Computed values

Rb₂Fr₃Br₅ (C2/m)
functional: r2SCAN+rVV10 shifted to the HSE06 gap
direct absorption edge (α = 1 μm⁻¹): 5.20 eV
calculated absorption edge offset above Eg: 0.03 eV
direct absorption edge (α = 10 μm⁻¹): 6.12 eV
α at 589 nm (direct transitions only): 0.00 per μm
maximum theoretical PV efficiency for a 0.5-micrometer-thick absorber (direct absorption only): 0.0 %

C13H13ClN2O3 (P21)
functional: r2SCAN+rVV10 shifted to the HSE06 gap
direct absorption edge (α = 1 μm⁻¹): 3.74 eV
calculated absorption edge offset above Eg: 0.09 eV
direct absorption edge (α = 10 μm⁻¹): 4.03 eV
α at 589 nm (direct transitions only): 0.00 per μm
maximum theoretical PV efficiency for a 0.5-micrometer-thick absorber (direct absorption only): 0.4 %

CoMgK₂F₆ (P4/mmm)
functional: r2SCAN+U shifted to the HSE06 gap
direct absorption edge (α = 1 μm⁻¹): 6.49 eV
calculated absorption edge offset above Eg: 1.38 eV
direct absorption edge (α = 10 μm⁻¹): 7.41 eV
α at 589 nm (direct transitions only): 0.00 per μm
maximum theoretical PV efficiency for a 0.5-micrometer-thick absorber (direct absorption only): 0.0 %

NbO₅As (Pna2₁)
functional: r2SCAN shifted to the HSE06 gap
direct absorption edge (α = 1 μm⁻¹): 4.44 eV
calculated absorption edge offset above Eg: 0.04 eV
direct absorption edge (α = 10 μm⁻¹): 4.88 eV
α at 589 nm (direct transitions only): 0.00 per μm
maximum theoretical PV efficiency for a 0.5-micrometer-thick absorber (direct absorption only): 0.0 %

CoBiAgF₆ (P-31c)
functional: r2SCAN+U shifted to the HSE06 gap
direct absorption edge (α = 1 μm⁻¹): 4.61 eV
calculated absorption edge offset above Eg: 0.54 eV
direct absorption edge (α = 10 μm⁻¹): 4.82 eV
α at 589 nm (direct transitions only): 0.00 per μm
maximum theoretical PV efficiency for a 0.5-micrometer-thick absorber (direct absorption only): 0.0 %

Cs3RbK4Br8 (R-3m)
functional: r2SCAN+rVV10 shifted to the HSE06 gap
direct absorption edge (α = 1 μm⁻¹): 5.56 eV
calculated absorption edge offset above Eg: 0.03 eV
direct absorption edge (α = 10 μm⁻¹): 6.37 eV
α at 589 nm (direct transitions only): 0.00 per μm
maximum theoretical PV efficiency for a 0.5-micrometer-thick absorber (direct absorption only): 0.0 %

C₅H₅AlBr₃N (P2₁/c)
functional: r2SCAN+rVV10 shifted to the HSE06 gap
direct absorption edge (α = 1 μm⁻¹): 4.76 eV
calculated absorption edge offset above Eg: 0.05 eV
direct absorption edge (α = 10 μm⁻¹): 5.14 eV
α at 589 nm (direct transitions only): 0.00 per μm
maximum theoretical PV efficiency for a 0.5-micrometer-thick absorber (direct absorption only): 0.0 %

CoLiNaCl₄ (C2)
functional: r2SCAN+U+rVV10 shifted to the HSE06 gap
direct absorption edge (α = 1 μm⁻¹): 4.66 eV
calculated absorption edge offset above Eg: 0.16 eV
direct absorption edge (α = 10 μm⁻¹): 5.43 eV
α at 589 nm (direct transitions only): 0.00 per μm
maximum theoretical PV efficiency for a 0.5-micrometer-thick absorber (direct absorption only): 0.0 %

strontium manganese pyrophosphate (P2₁/c)
functional: r2SCAN+U shifted to the HSE06 gap
direct absorption edge (α = 1 μm⁻¹): 6.31 eV
calculated absorption edge offset above Eg: 0.87 eV
direct absorption edge (α = 10 μm⁻¹): 7.96 eV
α at 589 nm (direct transitions only): 0.00 per μm
maximum theoretical PV efficiency for a 0.5-micrometer-thick absorber (direct absorption only): 0.0 %

BaBS3 (P1)
functional: r2SCAN+rVV10 shifted to the HSE06 gap
direct absorption edge (α = 1 μm⁻¹): 3.50 eV
calculated absorption edge offset above Eg: 0.22 eV
direct absorption edge (α = 10 μm⁻¹): 3.82 eV
α at 589 nm (direct transitions only): 0.00 per μm
maximum theoretical PV efficiency for a 0.5-micrometer-thick absorber (direct absorption only): 1.2 %

VK₃O₃S (P2₁/m)
functional: r2SCAN shifted to the HSE06 gap
direct absorption edge (α = 1 μm⁻¹): 4.40 eV
calculated absorption edge offset above Eg: 0.06 eV
direct absorption edge (α = 10 μm⁻¹): 4.45 eV
α at 589 nm (direct transitions only): 0.00 per μm
maximum theoretical PV efficiency for a 0.5-micrometer-thick absorber (direct absorption only): 0.0 %

RhScNd₂O₆ (P2₁/c)
functional: r2SCAN shifted to the HSE06 gap
remark: 4f levels left out
direct absorption edge (α = 1 μm⁻¹): 3.83 eV
calculated absorption edge offset above Eg: 0.22 eV
direct absorption edge (α = 10 μm⁻¹): 4.35 eV
α at 589 nm (direct transitions only): 0.00 per μm
maximum theoretical PV efficiency for a 0.5-micrometer-thick absorber (direct absorption only): 0.2 %

C₁₄H₁₂F₂MnO₆ (P2₁/c)
functional: r2SCAN+rVV10 shifted to the HSE06 gap
direct absorption edge (α = 1 μm⁻¹): 3.81 eV
calculated absorption edge offset above Eg: 0.10 eV
direct absorption edge (α = 10 μm⁻¹): 4.08 eV
α at 589 nm (direct transitions only): 0.00 per μm
maximum theoretical PV efficiency for a 0.5-micrometer-thick absorber (direct absorption only): 0.3 %

Rb2PtF4 (P4/mmm)
functional: r2SCAN shifted to the HSE06 gap
direct absorption edge (α = 1 μm⁻¹): 5.67 eV
calculated absorption edge offset above Eg: 1.61 eV
direct absorption edge (α = 10 μm⁻¹): 5.79 eV
α at 589 nm (direct transitions only): 0.00 per μm
maximum theoretical PV efficiency for a 0.5-micrometer-thick absorber (direct absorption only): 0.0 %

C₁₀H₁₃ClO₂ (P2₁)
functional: r2SCAN+rVV10 shifted to the HSE06 gap
direct absorption edge (α = 1 μm⁻¹): 4.70 eV
calculated absorption edge offset above Eg: 0.01 eV
direct absorption edge (α = 10 μm⁻¹): 4.72 eV
α at 589 nm (direct transitions only): 0.00 per μm
maximum theoretical PV efficiency for a 0.5-micrometer-thick absorber (direct absorption only): 0.0 %

CdK₂RbBr₅ (I4/mcm)
functional: r2SCAN+rVV10 shifted to the HSE06 gap
direct absorption edge (α = 1 μm⁻¹): 4.23 eV
calculated absorption edge offset above Eg: 0.24 eV
direct absorption edge (α = 10 μm⁻¹): 4.98 eV
α at 589 nm (direct transitions only): 0.00 per μm
maximum theoretical PV efficiency for a 0.5-micrometer-thick absorber (direct absorption only): 0.0 %

C₁₀H₈F₂O₂ (P1)
functional: r2SCAN+rVV10 shifted to the HSE06 gap
direct absorption edge (α = 1 μm⁻¹): 4.74 eV
calculated absorption edge offset above Eg: 0.13 eV
direct absorption edge (α = 10 μm⁻¹): 4.77 eV
α at 589 nm (direct transitions only): 0.00 per μm
maximum theoretical PV efficiency for a 0.5-micrometer-thick absorber (direct absorption only): 0.0 %

Ag₃B₆O₁₀I (Pnma)
functional: r2SCAN shifted to the HSE06 gap
direct absorption edge (α = 1 μm⁻¹): 4.68 eV
calculated absorption edge offset above Eg: 0.62 eV
direct absorption edge (α = 10 μm⁻¹): 5.50 eV
α at 589 nm (direct transitions only): 0.00 per μm
maximum theoretical PV efficiency for a 0.5-micrometer-thick absorber (direct absorption only): 0.0 %

ULi₂Rb₂S₄ (C2/m)
functional: r2SCAN+rVV10 shifted to the HSE06 gap
direct absorption edge (α = 1 μm⁻¹): 2.89 eV
calculated absorption edge offset above Eg: 0.02 eV
direct absorption edge (α = 10 μm⁻¹): 3.73 eV
α at 589 nm (direct transitions only): 0.00 per μm
maximum theoretical PV efficiency for a 0.5-micrometer-thick absorber (direct absorption only): 4.6 %

BeLiKCl₄ (P2₁/m)
functional: r2SCAN shifted to the HSE06 gap
direct absorption edge (α = 1 μm⁻¹): 7.27 eV
calculated absorption edge offset above Eg: 0.62 eV
direct absorption edge (α = 10 μm⁻¹): 7.95 eV
α at 589 nm (direct transitions only): 0.00 per μm
maximum theoretical PV efficiency for a 0.5-micrometer-thick absorber (direct absorption only): 0.0 %

Sr₂(C₂HO₄)₂(C₂O₄)·2H₂O (P2₁/c)
functional: r2SCAN+rVV10 shifted to the HSE06 gap
direct absorption edge (α = 1 μm⁻¹): 5.24 eV
calculated absorption edge offset above Eg: 0.69 eV
direct absorption edge (α = 10 μm⁻¹): 6.25 eV
α at 589 nm (direct transitions only): 0.00 per μm
maximum theoretical PV efficiency for a 0.5-micrometer-thick absorber (direct absorption only): 0.0 %

TiCr₃La₃BaO₁₂ (P2/c)
functional: r2SCAN+U shifted to the HSE06 gap
direct absorption edge (α = 1 μm⁻¹): 3.51 eV
calculated absorption edge offset above Eg: 0.04 eV
direct absorption edge (α = 10 μm⁻¹): 4.06 eV
α at 589 nm (direct transitions only): 0.00 per μm
maximum theoretical PV efficiency for a 0.5-micrometer-thick absorber (direct absorption only): 1.2 %

TmCaKBr₆ (P-31c)
functional: r2SCAN+rVV10 shifted to the HSE06 gap
remark: 4f levels left out
direct absorption edge (α = 1 μm⁻¹): 5.99 eV
calculated absorption edge offset above Eg: 0.08 eV
direct absorption edge (α = 10 μm⁻¹): 6.10 eV
α at 589 nm (direct transitions only): 0.00 per μm
maximum theoretical PV efficiency for a 0.5-micrometer-thick absorber (direct absorption only): 0.0 %

C₁₀H₆Cd₂Cl₄CuN₄O₄ (C2/c)
functional: r2SCAN+rVV10 shifted to the HSE06 gap
direct absorption edge (α = 1 μm⁻¹): 3.54 eV
calculated absorption edge offset above Eg: 0.26 eV
direct absorption edge (α = 10 μm⁻¹): 4.91 eV
α at 589 nm (direct transitions only): 0.00 per μm
maximum theoretical PV efficiency for a 0.5-micrometer-thick absorber (direct absorption only): 0.9 %